Simulation summary

DFT-r2SCAN predicts that the Cu-Al compound CuAl₇ (Pmmm) (remark: doubtful) has a density of states within about 0.2 eV of the Fermi energy of 0.349 states/eV per atom.
r2SCAN+SOC gives the tungsten rhodium carbide W₂RhC (P6₃/mmc) a density of states within about 0.2 eV of the Fermi energy of 0.546 states/eV per atom.
SCAN+rVV10 gives the hafnium zinc aluminum nitride Hf₄ZnAlN₂ (P6̄m2) a density of states within about 0.2 eV of the Fermi energy of 0.286 states/eV per atom.
DFT-PBEsol predicts that the tungsten gallium carbide W₂GaC (P6₃/mmc) (at 1.5 gigapascals) has a density of states within about 0.2 eV of the Fermi energy of 0.526 states/eV per atom.